{"formula": "CuAl", "sg": "C2/m", "case": "N–vacancy complex (Nᵢ–V_Al), V_Al(4i) whose nearest neighbor is Cu at 2.50 Å, β = 125°", "xc": "RPBE", "remark": "not checked against measurements; a lower pair with a displaced host atom isn't counted; only metastable, as the same atoms are lower as a pair", "relative formation energy of N (most stable site = 0) under extreme Cu-rich conditions, at which a native defect forms at no energy cost [eV]": 1.49, "relative formation energy of N (most stable site = 0) under extreme Al-rich conditions, at which a native defect forms at no energy cost [eV]": 2.28, "defect formation energy relative to the lowest-energy N site, with chemical potentials halfway between their extremes [eV]": 1.89}
{"formula": "intermediate in the aqueous oxidation of the Si-Si bond of SiF-Si at a corner of a ten-atom cage cut from silicon and capped with H, as on a (111) face (a cluster model of silicon) by ClO⁻", "case": "3 further explicit waters, etchant at 1 mol/L, multistep oxidation; at this point: adduct", "xc": "B3LYP-D4/C-PCM", "Si-Si bond distance (bond to the leaving group) [angstrom]": 2.385, "new Si–O bond length [angstrom]": 1.859, "angle between the newly formed bond and the leaving-group bond [°]": 82}